Calculated properties

At the hybrid DFT (HSE06) level, ordered BaHf$_{0.5}$Zr$_{0.5}$O$_{3}$ in P4/mmm, no. 123 ((001) plane strained biaxially by -2.4%, remaining dimensions unchanged) shows a calculated VBM–CBM gap of 4.91 eV.
At the DFT (r2SCAN) level, Ca$_{2}$MgF$_{6}$ in I4/mmm, no. 139 shows a reciprocal of the direction-averaged inverse hole effective mass of 2.768 m_0.